DFT results

hexagonal InGaS3 (P6_1, No. 169)
functional: derived from a search for surface states (r2SCAN+rVV10)
remark: may differ on a face or cut of like energy
surface band gap as a percentage of the bulk gap at the semi-local level: 90 %

tetragonal ordered Hg0.2Zn0.8S (I-4, No. 82)
functional: derived from a search for surface states (r2SCAN+rVV10)
remark: may differ on a face or cut of like energy
surface band gap as a percentage of the bulk gap at the semi-local level: 99 %